Simulation summary

We ran B3LYP-D4/C-PCM with no outer waters on the aqueous species Hf(C2H4NO2)(C2H5NO2)(OH)(H2O)3²⁺ (pentagonal bipyramidal, singlet, ligand bound by 1 amine N and 2 carboxyl O, protonated at amine N; ligand, in any protonation state: glycinate) and found that its shortest bond length from Hf to the ligand's carboxyl O is 2.129 Å, its longest bond length from Hf to the ligand's carboxyl O is 2.169 Å, its bond length from Hf to the ligand's amine N is 2.344 Å, its bond length from Hf to hydroxide is 1.930 Å, its shortest bond length from Hf to water is 2.253 Å and its longest bond length from Hf to water is 2.295 Å. When interstitial palladium in TiSi2 (space group Cmcm, No. 63) is calculated with r²SCAN (remark: not checked against measurements), the solution energy (against bulk Pd) is 1.58 eV. We ran ωB97M-V/SMD//B3LYP-D4 on the aqueous cleavage of the Si-O bond of Si(OH)2F-OH by acid hydrolysis with H3O⁺ (3 further explicit waters, etchant at 1 mol/L, associative path) (remark: this method missed its lab check; probably too high, as the hydronium must stay beside the bond) and found that its gas-phase electronic part of the Gibbs energy barrier at 25 °C is -31.7 kJ/mol, its continuum solvation part of the Gibbs energy barrier at 25 °C is 17.7 kJ/mol, its zero-point part of the Gibbs energy barrier at 25 °C is 17.3 kJ/mol, its thermal enthalpy part of the Gibbs energy barrier at 25 °C is -6.3 kJ/mol and its entropic (-TΔS) part of the Gibbs energy barrier at 25 °C is 65.2 kJ/mol. We ran rev-vdW-DF2 on adsorbed O3 on chd-precovered (1.2 nm⁻²) Ru(10-15) (1.69 nm² cell, chd: 1,3-cyclohexadiene) (remark: includes a transfer of charge that depends on the cell, and is probably overstated; an adsorbed state may be short-lived; only a state on top of the layer, and a chemisorbed one may have been missed; it may split as it lands) and found that its longest O-O bond length within the adsorbate is 1.31 Å. When the reaction O-H* + Ti(NMe2)4 → O-Ti(NMe2)3* + HNMe2 (first ligand exchange) on hydroxylated monoclinic ZrO2(001), with 7.5 bridging OH per nm² (1.07 nm² cell) is calculated with HSE06-D3(BJ)//r2SCAN+rVV10, the calculated gap of the thin slab with its surface states (before the step) is 5.52 eV, the highest occupied level of the slab (before the step, relative to vacuum) is -7.86 eV, the lowest unoccupied level of the slab (before the step, relative to vacuum) is -2.33 eV, the calculated gap of the thin slab with its surface states (after the step, with any gaseous product gone) is 3.81 eV, the highest occupied level of the slab (after the step, with any gaseous product gone, relative to vacuum) is -5.56 eV and the lowest unoccupied level of the slab (after the step, with any gaseous product gone, relative to vacuum) is -1.75 eV. We ran r²SCAN on tungsten replacing aluminum in AlN (net spin moment: 2 μB for charge +1, 3 μB for charge 0) (remark: the spin is unsure) and found that its mass-weighted displacement ΔQ between the charge states (+1/0) is 4.05 amu^½ Å and its largest displacement of an atom between the charge states (+1/0) is 0.27 Å. We ran HSE on an O vacancy decorated with 2 F atoms in the interfacial region of Al2O3 on cation-terminated In0.5Ga0.5As(001) (d = 0.1 Å into In0.5Ga0.5As, measured from interface 1 (Al2O3 on the upper, cation-terminated (001) face of In0.5Ga0.5As)) (remark: one site in one model; not checked against measurements) and found that its binding energy (positive if bound) relative to 2 free F atoms (charge -2 before and after) is 10.89 eV. When a zirconium adatom on silver (111) is calculated with r2SCAN+rVV10 (remark: this method missed its lab check on metal adatoms), the adsorption energy from the free atom (negative if bound) is -2.964 eV. We ran r2SCAN+rVV10 on an S atom (in a molecule with no bond to the surface; bonded to 3 O and C) of intact adsorbed MeSO3H on SiO2(101) (α-cristobalite, OSiMe3: 2.4 nm⁻², OH: 2.4 nm⁻²) (0.61 nm⁻² coverage) (remark: one of several forms of this termination) and found that its shortest bond length S-O is 1.43 Å, its longest bond length S-O is 1.56 Å, its bond length S-C is 1.76 Å and its height above the adsorbate-free surface's top heavy atom is -0.7 Å. We ran r2SCAN+rVV10 on rev-vdW-DF2 geometries on an ordered monolayer of the thiol C6H6S (R-SH → RS* + H*, R = phenyl, H* on a surface anion) on bare rutile SnO2(110) (3.11 molecules per nm², 2 per cell) (remark: not checked against measurements; sensitive to the slab's thickness) and found that its reaction energy per molecule (from the uncoated surface and the gas, negative if favourable) is -2.25 eV. We ran HSE06 + one-dimensional multiphonon theory on Cd on Ga's site next to Mg on Ga's site in wurtzite GaN (space group P63mc) (net spin 1 μB at charge -1 and 0 μB at charge -2) (remark: the pair isn't bound at some charges; from an extrapolated curve; other routes probably dominate; such values missed their lab check badly, and real capture can be far faster) and found that its direct multiphonon capture cross-section at 300 K (hole capture at charge -2) is 5.3e-17 cm², its direct multiphonon capture cross-section at 150 K (hole capture at charge -2) is 5.1e-17 cm², its direct multiphonon capture cross-section at 450 K (hole capture at charge -2) is 8.2e-17 cm², its direct multiphonon capture coefficient at 300 K (hole capture at charge -2) is 5.3e-10 cm³/s and its activation energy of the capture cross-section near 300 K (hole capture at charge -2) is 0.02 eV. When aqueous-phase rupture of the Zr–O linkage in Zr(OH)3-OZr(OH)3, a cluster mimicking ZrO2, by a pair of HF molecules (reactants plus 3 explicit H2O, preformed etchant complex conc. 1 M, incoming group attaches to the metal first) is calculated with ωB97M-V/C-PCM//B3LYP-D4 (remark: this method missed its lab check; includes the metal's uptake of water; the metal may hold too few waters; forms with a further bridge, which can be much lower, were left out), the Gibbs energy of the fourth transition state relative to the separated reactants (2 H transfers, 25 °C) is -167.4 kJ/mol, the Gibbs energy of the fourth intermediate relative to the separated reactants (with the bond whole and a new group other than water on the metal, 25 °C) is -172.8 kJ/mol, the Gibbs energy of the fifth transition state relative to the separated reactants (Zr-O breaks, 25 °C) is -165.4 kJ/mol and the Gibbs energy of the product complex relative to the separated reactants (25 °C) is -214.6 kJ/mol. We ran RPBE on r2SCAN geometries on magnesium interstitial in amorphous W50Si20N30 (initial guess: largest voids, structure relaxed, mean across sites) (remark: not checked against measurements; a learned potential made the glass; the glass settled further at some sites) and found that its solution energy (against bulk Mg) is -0.18 eV. We ran HSE on a complex of barium replacing hafnium and tin replacing hafnium in monoclinic HfO2 (space group P21/c, No. 14) (charge -1, spin 1/2, about C1 symmetry, nucleus: Sn with 6 O at 1.99 to 2.15 Å, part of the defect, 2.91 Å from the atom with the most spin) (remark: the isotropic part lacks core polarization) and found that its isotropic ¹¹⁹Sn hyperfine coupling a is 109 MHz and its axial ¹¹⁹Sn hyperfine coupling b (A∥ = a + 2b) is 4.51 MHz. We ran r2SCAN with half a core hole on an O atom (neighbours Ga at 1.81 Å (which has 4 O), Zn at 1.87 Å (4 O), Zn at 2.07 Å (5 O); 2.63 Å from the defect) at an O vacancy (charge +2; the missing O was bonded to 2 Ga and 2 Zn; nearest metals Ga at 2.2 Å, Zn at 2.4 Å, Zn at 2.5 Å, Ga at 2.6 Å and Ga at 3.2 Å) in amorphous GaZnO_x (Ga/Zn = 1/1) (spectrum broadened by 1 eV, photon energies calibrated using the experimental ZnO peak) (remark: such values missed their lab check; a learned potential made the glass) and found that its onset of the O K-edge absorption (where the cross-section reaches 0.25 Mb) is 531.59 eV, its centroid of the O K-edge absorption (over 528 to 548 eV) is 538.91 eV, its peak energy of the O K-edge absorption (1st of 3 peaks) is 536.6 eV, its peak energy of the O K-edge absorption (2nd of 3 peaks) is 541.4 eV and its peak energy of the O K-edge absorption (3rd of 3 peaks) is 545.7 eV. When an O atom (bonded to 1 In, 1 Ga and 1 Zn; to 1 In, 1 Ga and 2 Zn without the defect; 1.94 Å from the defect) at an O vacancy holding one H (charge +1; as H on metal; the missing O was bonded to 2 In and 2 Zn; nearest metals Zn at 2.0 Å, In at 2.1 Å, In at 2.1 Å, Ga at 3.7 Å and Ga at 3.7 Å) in amorphous In-Ga-Zn-O (In:Ga:Zn = 5:1:6) is calculated with HSE06 on r2SCAN geometries (remark: such values missed their lab check; a learned potential made the glass; includes a lasting rearrangement of the glass), the quadrupole coupling C_Q of ¹⁷O is 3.52 MHz. We ran optB86b-vdW on r2SCAN geometries on solute Co atoms in AuAl2 (space group Fm-3m, No. 225) (chemical-potential range limited by precipitation of the pure elements or by vacancies forming spontaneously, without other compounds as competing phases) (remark: the same calculation in r2SCAN missed its lab check) and found that its equilibrium activation energy of diffusion by Al vacancies, from its most stable site (Au-rich) is 2.73 eV and its equilibrium activation energy of diffusion by Al vacancies, from its most stable site (Al-rich) is 5.37 eV. When P on Ge's site in α-quartz GeO2 (space group P3121) (charge +1, C2 symmetry, local vibrational mode: the 2nd highest of 9, mainly a stretch of O-P) is calculated with RPBE at r2SCAN's lattice (remark: its lab check passed, but had no case like this), the harmonic wavenumber is 1020 cm-1. We ran harmonic transition-state theory on r2SCAN+rVV10//rev-vdW-DF2 on the surface reaction Al(CH3CH(CH2)CH3)F(ads) → Al(CH3CH(CH2)CH3)(ads) + F(ads) on Ni2Al3(10-11) with Al termination (remark: the same calculation in rev-vdW-DF2 missed its lab check on barriers) and found that its log10 of the forward rate constant in s⁻¹ (200 °C) is 7.2, its log10 of the forward rate constant in s⁻¹ (300 °C) is 8.2, its log10 of the forward rate constant in s⁻¹ (400 °C) is 9.0 and its log10 of the backward rate constant in s⁻¹ (300 °C, per site at unit coverages) is 5.9. When a regular O atom near the interface of SiO2 on Si0.75Ge0.25(001) strained to Si (0.2 Å into the Si0.75Ge0.25 from interface 2, total charge +1, reaction: H in a bond of the channel → H on the interface's O) is calculated with HISS (remark: one path at one site in one model; more than one step, with one saddle converged; not checked against measurements), the forward barrier is 1.81 eV and the reverse barrier is 1.81 eV. We ran HISS on a complex of arsenic on a lattice site and platinum on a lattice site in Si (net spin moment: 0 μB for charge +1, 1 μB for charge 0) and found that its mass-weighted displacement ΔQ between the charge states (+1/0) is 1.64 amu^½ Å and its largest displacement of an atom between the charge states (+1/0) is 0.11 Å. We ran optB88-vdW//rev-vdW-DF2 on the reaction NbH3Cp2(g) + 2 SiH3N(CH3)2(g) → NbSi2(s) + 2 CpH(g) + 2 CH3NCH2(g) + 9/2 H2(g) (remark: this method missed its lab check, putting depositions too far uphill) and found that its electronic reaction energy is 2.50 eV, its reaction free energy with each gas at 1 bar (200 °C) is -1.31 eV, its reaction free energy with each gas at 1 bar (300 °C) is -2.02 eV and its reaction free energy with each gas at 1 bar (400 °C) is -2.73 eV. When Ni(CH2CHCH2)Cp adsorbed on Al/Ni-terminated NiAl(110) precovered with 10.7 H per nm² (0.94 nm² cell) is calculated with rev-vdW-DF2, the net Bader charge on the adsorbate is 0.04 e, the work function change on adsorption is -0.71 eV and the highest harmonic wavenumber of the adsorbate is 3151 cm-1. We ran LAK on r2SCAN geometries on the F-43m phase of InP with N-for-P substitution at 6.25% of the P positions (doping level 1.2×10²¹ cm⁻³) (periodically repeated neutral impurity, at the pure host's r2SCAN+rVV10 lattice constants, SOC not included) (remark: not checked against measurements) and found that its shift of the valence band edge on doping (aligned at the host's cores) is -0.047 eV, its spectral weight kept by the valence band edge is 94 %, its share of the valence band edge on N is 3.0 %, its shift of the conduction band edge on doping (aligned at the host's cores) is -0.672 eV, its spectral weight kept by the conduction band edge is 74 % and its share of the conduction band edge on N is 6.0 %. We ran rev-vdW-DF2//r2SCAN+rVV10 on the ligand transfer Cl* + CH3COOH → CH3COO* + HCl, which hands CH3COO to a top Mg atom (originally bonded to 5 Cl) on MgCl2(10-14) (1.56 nm^2 surface supercell) (remark: not checked against measurements) and found that its adsorption energy before reaction (negative if bound) is -1.04 eV, its reaction energy (from the separated reactants to the separated products) is 0.02 eV, its reaction energy (from the separated reactants to the adsorbed products, before desorption) is -0.28 eV, its desorption energy of the gaseous product is 0.30 eV and its reaction energy (from the separated reactants to the separated products, in the surface's lowest form found) is -0.19 eV. When an O atom (bonded to 2 In and 1 Zn; 3.87 Å from the defect) at an O vacancy (charge +2; the missing O was bonded to 3 In and 1 Zn; nearest metals In at 2.0 Å, Zn at 2.4 Å, In at 2.5 Å, In at 2.6 Å and Zn at 3.2 Å) in amorphous InZnO_x (In/Zn = 2/1) is calculated with LAK on r2SCAN geometries (remark: such values missed their lab check; a learned potential made the glass), the quadrupole coupling C_Q of ¹⁷O is 4.51 MHz. We ran r2SCAN on HSE06 geometries on interstitial Rh in α-Al2O3 (space group R-3c) (charge 0, spin 1/2, about C1 symmetry, nucleus: Rh with 5 O at 2.03 to 2.41 Å and 1 Al at 2.16 Å, part of the defect and with the most spin) and found that its net spin on the atom (in its Voronoi cell) is 0.801 electrons. When one H2 molecule in amorphous LaAlO3 (at one cell's bottleneck, in a ring of 1 Al, 3 La and 4 O atoms, centred 1.83 Å from the nearest atom of the undisturbed glass, closest contact H to O 1.89 Å) is calculated with rev-vdW-DF2 on r2SCAN+rVV10 geometries (remark: not checked against measurements; a learned potential made the glass; for the intact gas, which may also react with the glass; a lower path may be missing; a structure isn't fully relaxed), the barrier to diffusion (highest point of the easiest path through the glass, relative to the lowest site) is 1.36 eV. We ran r2SCAN+rVV10 on a freestanding anatase-phase (I41/amd) TiO2 nanosheet with (101) faces and 6 cation layers (2×1 cell with bare faces: 1 Zr substituted for Ti, 39 Å² cell, dopants in the central layers) (remark: not checked against measurements) and found that its mean change on doping in the bond vectors of cation layer 1 (counted from the surface, mean of both faces) is 0.01 Å, its mean change on doping in the bond vectors of cation layer 2 (counted from the surface, mean of both faces) is 0.01 Å and its mean change on doping in the bond vectors of cation layer 3 (counted from the surface, mean of both faces) is 0.07 Å. When Ge-Ge scission by OH⁻(aq) (Ge model cluster: Ge(GeH3)(OH)2-GeH3) (1 explicit waters beyond the reactants, c(etchant) = 1 mol/L, associative) is calculated with B3LYP-D4/C-PCM (remark: this method missed its lab check; with so few waters the barrier may be far off; ωB97M-V's barriers for Ge and SiGe are far above those from measured etch rates), the Gibbs energy rise at 25 °C (between the two points that set ωB97M-V's barrier) is 70.6 kJ/mol. We ran r2SCAN with a full core hole on an O atom (neighbours Ga at 1.82 Å (which has 4 O), Zn at 1.94 Å (4 O), In at 2.13 Å (5 O)) in amorphous In-Ga-Zn-O (In:Ga:Zn = 2:3:1) (non-defective cell, melt-quench realization 5, spectrum broadened by 1 eV, photon energies calibrated using the experimental ZnO peak) (remark: such values missed their lab check; a learned potential made the glass) and found that its onset of the O K-edge absorption (where the cross-section reaches 0.25 Mb) is 532.14 eV, its centroid of the O K-edge absorption (over 528 to 548 eV) is 538.46 eV, its peak energy of the O K-edge absorption (1st of 2 peaks) is 533.5 eV and its peak energy of the O K-edge absorption (2nd of 2 peaks) is 536.8 eV. When a Ga atom (with a share of the trapped electrons; neighbours O at 1.90, 1.91 and 1.96 Å; nearest metal Zn at 2.43 Å; 1.75 Å from the defect) at an O vacancy with one H 3.9 Å away (charge -1; as H on metal; the missing O was bonded to 2 Ga and 1 Zn; the metals nearest to the vacant site are Zn at 1.2 Å, Ga at 1.8 Å, Ga at 2.2 Å, Zn at 3.1 Å and Zn at 3.6 Å) in amorphous In-Ga-Zn-O (In:Ga:Zn = 1:3:2) is calculated with HSE06 ΔSCF on r2SCAN geometries (remark: not checked against measurements; a learned potential made the glass; metals trap two of the electrons, and in HSE06 such forms are almost never as stable as charge +1; includes a lasting rearrangement of the glass; without the cell's charged background, about 0.2 eV higher per unit of positive charge), the core-level Ga 2p binding-energy shift (relative to its element's mean in the defect-free film) is -0.51 eV.